| Crystal | Space group | Case | Method | Remark | Result |
|---|---|---|---|---|---|
| Zn₂CdO₃ (010) surface | Cc, monoclinic | 5.0 Å slab | SevenNet-0 (machine-learned potential) | - | E_surf 0.8 J/m2 |
| CoSi₄ | I4/mmm, tetragonal | Pd_{Co}, substitution level 1/5 | SevenNet-0 (machine-learned potential) | - | ΔE_sub 0.6 eV |
| Ti4N | Cmmm | - | N12-SX | - | calculated energy band gap 0.0 eV |
| Ru2CoCu | P-6m2 | (11-20) surface, 7.8 Å film | LDA | - | total magnetic moment per atom 0.5 μB per atom |
| InIrCa₂N | P4/mmm, tetragonal | Rh_{Ir}, substitution level 1/6 | r2SCAN | - | lattice parameter a 5.111 Å; length of lattice vector c 3.807 Å; mean distance between the dopant and its 2 nearest neighbours 1.928 Å; relative change in volume per atom -0.095 % |
| WSnS₃Se | C2/m, monoclinic | - | rev-vdW-DF2 | - | density of states N(E) averaged over approximately E_F ± 0.4 eV 0.435 states/eV per atom |
| Mn2IrRh2PtAl2 | P-4m2 | - | PBEsol+DMFT | - | max. long-lived d moment (PM state) 3.869 Bohr magnetons; maximum short-time (τ = 0) d-shell moment 3.985 Bohr magnetons |
| Ni₂PdPtFe₂ | P4/mmm, tetragonal | - | HSE06 | - | density of states N(E) averaged over approximately E_F ± 0.2 eV 0.355 states/eV per atom; spin polarization P close to the Fermi level -40.36 %; largest local spin magnetic moment μ_spin 3.498 Bohr magnetons |
| Pd₂ZrSb | P6₃/mmc, hexagonal | As_{Sb}, substitution level 1/8 | r2SCAN+SOC | doubtful: it includes the strain energy of another functional's geometry | ΔE_sub 0.2 eV |
| YNa₂KBr₃Cl₃ | P1, triclinic | - | HSE06 | - | mean atomic volume 31 Å^3/atom |
| In3AlSb4 | R3m | Si substituting for Sb (site 4 of 4), 1 in 16 | HSE06 | - | calculated largest gap near E_F 0.682 eV; calculated HOMO-LUMO energy gap ΔE_HL 0.000 eV |
| iridium | P6₃/mmc, hexagonal | - | WC | - | density of states N(E) averaged over approximately E_F ± 0.2 eV 1.020 states/eV per atom; Fermi-surface average of v_F 5.628 10⁵ m/s |
| AuPd₄W | Pmmm, orthorhombic | Ni_{Pd} (next to 4 Au, 7 Pd and 1 W), substitution level 1/24 | PBEsol | - | density of states N(E) averaged over approximately E_F ± 0.4 eV 0.614 states/eV per atom |
| Rb₂Sb₂Al₂O₇ | P3̄m1, trigonal | - | SevenNet-l3i5 (machine-learned potential) | - | mean atomic volume 19 Å^3/atom |
| ordered PbSnSeS₀.₅Te₀.₅ | Amm2, orthorhombic | - | rVV10 | - | mean atomic volume 30 Å^3/atom |
| Ti5Pt | P2/m | - | r2SCAN | - | density of states N(E) averaged over approximately E_F ± 0.4 eV 1.225 states/eV per atom; VRH shear modulus G 44.37 GPa; modulus of elasticity (Hill average) 120.4 GPa; VRH Poisson's ratio 0.356; longitudinal acoustic velocity (polycrystalline average) 5.209 km/s; shear sound speed (polycrystalline) 2.460 km/s |
| neptunium dihydride (111) surface | Fm3̄m, cubic | 14.8 Å slab | rVV10 | not the ground state | total magnetic moment per atom 1.3 μB per atom |
| ordered Mg₀.₄Cd₀.₂Zn₀.₄Se | P1, triclinic | neutral Zn_{Se} (next to 1 Cd and 3 Mg), 30-atom simulation cell | DD-r2SCANH | doubtful: the moment doesn't fit the electron count, so bands are partly filled on this k-mesh | calculated largest gap near E_F 0.799 eV; calculated HOMO-LUMO energy gap ΔE_HL 0.000 eV; total magnetic moment per cell 1.5 Bohr magnetons; largest local spin magnetic moment μ_spin 0.220 Bohr magnetons |
| GaCo₄Sc₅ (110) surface | P4/mmm, tetragonal | 6.6 Å slab | HSE06 | - | density of states N(E) averaged over approximately E_F ± 0.2 eV 0.376 states/eV per atom; spin polarization P close to the Fermi level -8.51 %; largest local spin magnetic moment μ_spin 1.750 Bohr magnetons |
| ZnScLa₂ (110) surface | P4mm, tetragonal | 7.5 Å slab | SevenNet-l3i5 (machine-learned potential) | - | E_surf 0.6 J/m2 |
| ordered Hf₀.₅Zr₀.₅WAg | Imma, orthorhombic | - | HSE06 | - | density of states N(E) averaged over approximately E_F ± 0.4 eV 0.383 states/eV per atom |
| Sn₂Au₂Sr₃ (001) surface | C2/m, monoclinic | 7.6 Å slab | r2SCAN | - | density of states N(E) averaged over approximately E_F ± 0.2 eV 0.871 states/eV per atom |
| AlPTe₂Se₂ | P1, triclinic | - | LDA | doubtful: it relaxed to a cell whose proportions differ from the given one's by over 8% | mean atomic volume 27 Å^3/atom |
| ordered Sn₀.₄Ge₀.₆Se₀.₄Te₀.₆ | R3m, rhombohedral | neutral Se_{Te} (next to 3 Ge), supercell size: 40 atoms, reference: pure elements | LDA | doubtful: it includes the strain energy of another functional's geometry | formation enthalpy -0.1 eV |